First-principles data

reaction of HF with Si(OH)$_3$–OSi(OH)F$_2$ (model compound for SiO$_2$) that cleaves the Si–O linkage in aqueous solution, 3 further explicit waters, etchant at 1 mol/L, associative path by ωB97M-V/SMD//B3LYP-D4 (remark: this method missed its lab check) => gas-phase electronic part of the Gibbs energy barrier at 25 °C 10.9 kJ/mol, continuum solvation part of the Gibbs energy barrier at 25 °C -41.0 kJ/mol, zero-point part of the Gibbs energy barrier at 25 °C 11.0 kJ/mol, thermal enthalpy part of the Gibbs energy barrier at 25 °C -4.0 kJ/mol, entropic (-TΔS) part of the Gibbs energy barrier at 25 °C 60.1 kJ/mol
reaction in which H$_2$O$_2$ in water oxidizes the gallium–phosphorus bond of the GaP model cluster Ga(OH)$_2$(H$_2$O)-PH$_2$, 3 further explicit waters, etchant at 1 mol/L, multistep oxidation by ωB97M-V/SMD//B3LYP-D4 (remark: this method missed its lab check; probably too high, as this functional overestimates saddles with a long O-O bond; the metal has fewer neighbors than in many solids, so may react far more easily than its film; the metal may hold too few waters; ωB97M-V's barriers on metals are below measured ones) => gas-phase electronic part of the Gibbs energy barrier at 25 °C 135.4 kJ/mol, continuum solvation part of the Gibbs energy barrier at 25 °C -8.1 kJ/mol, zero-point part of the Gibbs energy barrier at 25 °C -7.6 kJ/mol, thermal enthalpy part of the Gibbs energy barrier at 25 °C 0.7 kJ/mol, entropic (-TΔS) part of the Gibbs energy barrier at 25 °C -0.6 kJ/mol
reaction of OH⁻(aq) with the silicon nitride model cage Si$_4$(NH)$_6$ that breaks the Si–N bond of SiF-NH at one corner (remaining corners terminated with H), 3 further explicit waters, etchant at 1 mol/L, associative path by ωB97M-V/SMD//B3LYP-D4 (remark: this method missed its lab check; ωB97M-V's Si-N barriers are far below those from measured etch rates) => gas-phase electronic part of the Gibbs energy barrier at 25 °C -77.6 kJ/mol, continuum solvation part of the Gibbs energy barrier at 25 °C 53.4 kJ/mol, zero-point part of the Gibbs energy barrier at 25 °C 15.4 kJ/mol, thermal enthalpy part of the Gibbs energy barrier at 25 °C -3.9 kJ/mol, entropic (-TΔS) part of the Gibbs energy barrier at 25 °C 63.7 kJ/mol
aqueous cleavage of the Ge-O bond of Ge(GeH3)3-OH (a cluster model of germanium) by F⁻, 3 further explicit waters, etchant at 1 mol/L, associative path by ωB97M-V/SMD//B3LYP-D4 (remark: this method missed its lab check) => gas-phase electronic part of the Gibbs energy barrier at 25 °C -61.0 kJ/mol, continuum solvation part of the Gibbs energy barrier at 25 °C 77.9 kJ/mol, zero-point part of the Gibbs energy barrier at 25 °C -1.9 kJ/mol, thermal enthalpy part of the Gibbs energy barrier at 25 °C -2.5 kJ/mol, entropic (-TΔS) part of the Gibbs energy barrier at 25 °C 62.5 kJ/mol
aqueous cleavage of the Si-Si bond of Si(OSiH3)3-SiH3 (a cluster model of silicon under its native oxide) by F⁻, 3 further explicit waters, etchant at 1 mol/L, associative path by ωB97M-V/SMD//B3LYP-D4 (remark: this method missed its lab check) => gas-phase electronic part of the Gibbs energy barrier at 25 °C -52.7 kJ/mol, continuum solvation part of the Gibbs energy barrier at 25 °C 63.9 kJ/mol, zero-point part of the Gibbs energy barrier at 25 °C -7.4 kJ/mol, thermal enthalpy part of the Gibbs energy barrier at 25 °C -2.3 kJ/mol, entropic (-TΔS) part of the Gibbs energy barrier at 25 °C 63.3 kJ/mol
the aqueous oxidation of the Si-Si bond of SiHF2-SiH3 (a cluster model of silicon) by peracetic acid, 3 further explicit waters, etchant at 1 mol/L, multistep oxidation by ωB97M-V/SMD//B3LYP-D4 (remark: this method missed its lab check) => gas-phase electronic part of the Gibbs energy barrier at 25 °C 73.5 kJ/mol, continuum solvation part of the Gibbs energy barrier at 25 °C -69.2 kJ/mol, zero-point part of the Gibbs energy barrier at 25 °C 2.1 kJ/mol, thermal enthalpy part of the Gibbs energy barrier at 25 °C 1.0 kJ/mol, entropic (-TΔS) part of the Gibbs energy barrier at 25 °C 49.7 kJ/mol
the aqueous cleavage of the Si-N bond of Si(NHSiH3)3-NH2 (a cluster model of silicon nitride) by two HF, 3 further explicit waters, etchant at 1 mol/L, its parts already together, associative path by ωB97M-V/SMD//B3LYP-D4 (remark: this method missed its lab check; ωB97M-V's Si-N barriers are far below those from measured etch rates) => gas-phase electronic part of the Gibbs energy barrier at 25 °C 8.6 kJ/mol, continuum solvation part of the Gibbs energy barrier at 25 °C 1.0 kJ/mol, zero-point part of the Gibbs energy barrier at 25 °C 8.0 kJ/mol, thermal enthalpy part of the Gibbs energy barrier at 25 °C -6.3 kJ/mol, entropic (-TΔS) part of the Gibbs energy barrier at 25 °C 14.4 kJ/mol
the aqueous cleavage of the Si-N bond of Si(NHSiH3)2(OH)-NHSiH3 (a cluster model of silicon nitride) by NH2OH (by its O), 3 further explicit waters, etchant at 1 mol/L, associative path by ωB97M-V/SMD//B3LYP-D4 (remark: this method missed its lab check; ωB97M-V's Si-N barriers are far below those from measured etch rates) => gas-phase electronic part of the Gibbs energy barrier at 25 °C 16.1 kJ/mol, continuum solvation part of the Gibbs energy barrier at 25 °C -10.9 kJ/mol, zero-point part of the Gibbs energy barrier at 25 °C 3.3 kJ/mol, thermal enthalpy part of the Gibbs energy barrier at 25 °C -2.1 kJ/mol, entropic (-TΔS) part of the Gibbs energy barrier at 25 °C 59.2 kJ/mol